Crystal, Space group, Case, Functional, Remark, Result
Bi3InO6, "R-3, No. 148", -, DD-PBE0, -, theoretical width of the largest electronic gap close to E_F 3.657 eV; theoretical HOMO-LUMO energy gap ΔE_HL 3.657 eV
CaMnF5, C2/c, "Zn substituting for Mn, 1 in 4", hybrid DFT (HSE06), not the ground state; doubtful, theoretical width of the largest electronic gap close to E_F 1.871 eV